Calculated properties

ωB97M-V/SMD//B3LYP-D4 with 12 explicit outer waters and a learned potential's vibrations gives the aqueous conversion of [MoF6(H2O)] (capped trigonal prismatic, singlet) to [MoF6(H2O)2] (square antiprismatic, singlet) (balanced by liquid water) (remark: not checked against measurements; unsure by about 10 kJ/mol) a ΔG⦵ at 25 °C of 3.0 kJ/mol.

DD-r2SCAN gives a vacancy of Ga next to a vacancy of N in wurtzite GaN (P63mc) (net spin 1 μB at charge +3 and 2 μB at charge +2) (remark: the spin is unsure; may be a broken-symmetry spin state) a triple donor level (3+/2+) above Ev of 0.43 eV and a triple donor level (3+/2+) below Ec of 3.26 eV.

binary-encounter-Bethe (BEB) theory on Hartree-Fock orbitals with an ωB97M-V threshold predicts that gaseous nPrNH2 (name: propylamine) (remark: not checked against measurements) has an incident electron energy at maximum ionization cross section of 77 eV.

HSE06 on r2SCAN geometries predicts that an O atom (bonded to 1 Ga and 3 Zn; 3.77 Å from the defect) at an O vacancy holding one H (charge -1; as H on metal; the missing O was bonded to 2 In and 2 Ga; nearest metals Ga at 1.8 Å, Ga at 2.3 Å, In at 2.5 Å, Zn at 3.4 Å and In at 3.5 Å) in amorphous InGaZnO4 quenched at 270 K/ps (remark: such values missed their lab check; a learned potential made the glass; the structure isn't a minimum in HSE06; it may ionize in a larger cell; metals trap two of the electrons, and in HSE06 such forms are almost never as stable as charge +1; includes a lasting rearrangement of the glass) has a nuclear quadrupole coupling constant C_Q of ¹⁷O of 1.56 MHz.

rev-vdW-DF2 predicts that the reaction Al(iPr-amd)(C2H5)* → Al(iPr-amd)* + C2H5* on Al/Co-terminated CoAl(110) (iPr-amd: N,N'-diisopropylacetamidinate) has a stretched Al-C bond length in the TS geometry (bond breaking) of 3.37 angstrom, a magnitude of the imaginary vibrational wavenumber at the saddle point, slab kept rigid of 56 cm⁻¹, a net QTAIM charge on the adsorbate in the transition state of 0.50 e and a zero-point energy correction to the forward activation energy of -0.04 eV.

PBE0-D3(BJ)//ωB97X-D3(BJ) gives the product complex of the gas-phase protolysis Rh(cod)Cp + CH3OH → Rh(CH3O)(cod) + CpH (singlet; cod: 1,5-cyclooctadiene) (remark: not checked against measurements) a ΔH_298 with respect to the isolated reactants of 87.7 kJ/mol.

PBE0-D3(BJ)/SMD//B3LYP-D4 predicts that the aqueous oxidation of the Si-H bond of Si(SiH3)(SnH3)(OH)-H (a cluster model of SiGeSn) by HO2⁻ (3 further explicit waters, etchant at 1 mol/L, multistep oxidation) (remark: this method missed its lab check) has a Gibbs free energy barrier at 25 °C (largest rise from the reactants or any preceding minimum) of 56.8 kJ/mol and a base-10 logarithm of the per-bond Eyring rate in s⁻¹ at 25 °C and an etchant concentration of 1 mol L⁻¹ of 2.8.

LAK on r2SCAN geometries gives a Ga atom (neighbours O at 1.89, 1.90, 1.92, 2.04 and 2.07 Å; nearest metal Ga at 2.93 Å; 4.33 Å from the defect) at an O vacancy (charge +1; the missing O was bonded to 3 Ga; nearest metals Ga at 1.8 Å, Ga at 2.0 Å, Ga at 2.3 Å, Ga at 3.2 Å and Ga at 3.7 Å) in a-Ga-Zn-O (cation ratio Ga:Zn = 5:1) (remark: not checked against measurements; a learned potential made the glass; the isotropic part lacks core polarization; this form is never the stable one in HSE06) an isotropic hyperfine parameter for ⁶⁹Ga of 59.2 MHz, a ⁶⁹Ga principal hyperfine coupling (smallest in magnitude) of 56.8 MHz, a ⁶⁹Ga hyperfine tensor eigenvalue of second-largest magnitude of 57.0 MHz and a gallium-69 principal hyperfine parameter A of largest magnitude of 63.9 MHz.

LAK on r2SCAN geometries gives an O atom (bonded to 2 In, 1 Ga and 1 Zn at 1.99 to 2.25 Å) in a-In–Ga–Zn–O with cation ratio In:Ga:Zn = 1:1:2 (defect-free, quenched sample 3) (remark: such values missed their lab check; a learned potential made the glass; the sign means little, as η is near 1) a nuclear quadrupole coupling constant C_Q of ¹⁷O of 2.42 MHz.

HSE06 hybrid DFT predicts that tetragonal ZrO2 in P42/nmc with Ce on 6.25% of cation sites, dopants filling adjacent cation planes in sequence, normal to b of the polar phase (stress-free, Zr30Ce2O64 cell) (remark: the same calculation in r2SCAN+rVV10 missed its lab check) has a mean static k value at fixed strain of 52.4, a lowest principal static dielectric constant at constant strain of 19.4, a middle eigenvalue of the static dielectric tensor at fixed strain of 68.2 and a largest principal low-frequency dielectric constant, clamped (fixed strain) of 69.5.

PBEsol on r2SCAN geometries predicts that the Si recoil in silicon (Fd-3m, No. 227) (bonded to 4 Si, 144-atom cell at 0 K, kicked along [0.33 0.32 1], 30° from pointing at a bonded neighbour, on a line that passes 1.2 Å from the Si atom 2.0 Å ahead, one trajectory after a recoil of 24.8 eV) (remark: not checked against measurements) has a highest potential energy of any trajectory frame, referenced to the ideal crystal of 18.16 eV.

PBEsol ΔSCF on r2SCAN+rVV10 geometries gives a Si atom (bonded to 2 H and N, and to 2 W of the surface; one of 2 alike) of intact adsorbed trisilylamine on bare W(110) (coverage 0.88 per nm²) (remark: its lab check passed, but had no case like this; partly dissociated, with a bond stretched by over 18%; at best metastable, as a reacted form is lower) a BE(Si 2p3/2) relative to the Fermi edge with single-line experimental calibration of 100.59 eV.

r2SCAN-D4//ωB97X-D3(BJ) gives the gas-phase ion-pair formation e⁻ + MoO2Cl(OEt) → MoO2Cl⁻ + OEt⁺ (rearranged) + e⁻ (remark: not checked against measurements; a ground state's spin is unsure) a thermodynamic threshold (T = 0 K) of 8.30 eV.

DFT (PBEsol) gives tetragonal P42/nmc HfO2 co-doped with Y on 12.5% of cation sites and F on 6.25% of anion sites (stress-free, one quasi-random Hf28Y4O60F4 cell) (remark: not checked against measurements; the tetragonal cell is distorted, and is tetragonal only on average) a calculated electronic band gap (counting any defect levels) of 4.46 eV.

r2SCAN on HSE06 geometries predicts that a silicon vacancy neighboring substitutional carbon on the silicon site (VSi–CSi) in zinc-blende Si0.5Ge0.5 (F-43m, No. 216) (an ordered alloy, charge +1, spin 1/2, about Cs symmetry) (remark: sensitive to the k-mesh) has a net spin magnetization summed over all C sites of 0.06 electrons, a net spin magnetization summed over all Ge sites of 0.67 electrons and a net spin magnetization summed over all Si sites of 0.27 electrons.

PBE0-D3(BJ)//ωB97X-D3(BJ) gives the gas-phase dissociation BMe2(NH2) → BMe2 + NH2 (remark: not checked against measurements) a dissociation energy at 0 K of 5.67 eV.

HSE06 on r2SCAN geometries predicts that an O atom (bonded to 2 In and 1 Ga; 3.41 Å from the defect) at interstitial H (charge +1; as a hydroxyl; nearest metals Zn at 2.2 Å, Ga at 2.4 Å, In at 2.5 Å, In at 2.8 Å and In at 2.9 Å) in a-In–Ga–Zn–O with cation ratio In:Ga:Zn = 5:1:3 (remark: such values missed their lab check; a learned potential made the glass) has a nuclear quadrupole coupling constant C_Q of ¹⁷O of 5.12 MHz.

r2SCAN on HSE06 geometries predicts that Al on Sn's site next to a vacancy of O in rutile SnO2 (P42/mnm) (charge +2, spin 1/2, about Cs symmetry, nucleus: Al with 5 O at 1.79 to 2.03 Å, part of the defect, 2.03 Å from the atom with the most spin) has a ²⁷Al quadrupolar coupling constant of 8.76 MHz and a spin density integrated over the atom's Voronoi cell of -0.010 electrons.

DD-RSH-CAM predicts that substitutional tantalum on the yttrium site (TaY) in YAl3N4 (yttrium aluminum nitride) (Cm, No. 8) (an ordered alloy) has a zero-phonon line for hole capture in charge state +1 of 3.36 eV, a relaxation energy for hole capture in charge state +1 of 0.93 eV, a mean energy of the phonons coupled to hole capture by a centre of charge +1 of 70 meV, a Huang–Rhys factor (lower bound) for hole capture in the +1 charge state of 13.2, a classical hole capture barrier (q = +1) of 1.58 eV and an emission peak energy for radiative hole capture in charge state +1 of 2.43 eV.

r2SCAN+rVV10 gives Sr-doped monoclinic ZrO2 (P21/c) with Sr on 3.12% of cation sites and charge-compensating vacancies on 1.56% of O sites (clamped to the polar phase's (111) plane at +2% biaxial strain, in its own lowest orientation, one quasi-random Zr31SrO63 cell) an effective number of nearest neighbors of Sr of 5.8, a d_mean(Sr), bond length of 2.418 angstrom, an effective number of nearest neighbors of Zr of 6.6, a d_mean(Zr), bond length of 2.138 angstrom, an effective number of nearest neighbors of O of 3.3 and a d_mean(O), bond length of 2.137 angstrom.

HSE06 on r2SCAN geometries predicts that an O atom (bonded to 3 In and 1 Ga; 2.76 Å from the defect) at interstitial H (charge +1; as a hydroxyl; nearest metals In at 2.5 Å, In at 2.6 Å, Ga at 2.6 Å, In at 2.6 Å and In at 2.7 Å) in a-In-Ga-O (cation ratio In:Ga = 2:1) (remark: such values missed their lab check; a learned potential made the glass) has a nuclear quadrupole coupling constant C_Q of ¹⁷O of 2.17 MHz.

r2SCAN+rVV10 predicts that the reaction Al-O + H2O → Al-OH + H-O of one molecule with one Al-O bond in amorphous Al2SiO5 (at one 1.7 Å bond picked for a low transition state and for a low product, with the attacked Al bonded to 4 O, and the leaving O to 2 Al at an angle of 126° to the bond) (remark: not checked against measurements; a learned potential made the glass; other bonds change too; the search is unsure in glasses with a metal) has an energy of the molecular precursor state relative to the gas-phase molecule plus the empty glass of -1.25 eV.

r2SCAN+rVV10//rev-vdW-DF2 gives the reaction Al(N(CH3)2)3I* → Al(N(CH3)2)2I* + N(CH3)2* on Al/Sc-terminated Al3Sc(111) (remark: this method puts whole depositions too far uphill) an energy of reaction with all species adsorbed separately of -0.12 eV.

r2SCAN-D4/SMD//B3LYP-D4 with 12 explicit outer waters gives [Pt(H2O)4]²⁺ + C2H2N3⁻ = [Pt(C2H3N3)(OH)(H2O)2]⁺ + H2O (aqueous) (ligand, in any protonation state: 1,2,4-triazole) (remark: the same calculation in ωB97M-V/SMD missed its lab check; the method's mean absolute error on like measurements is 1.9 log units) a log₁₀ K_bind (25 °C) of 18.3.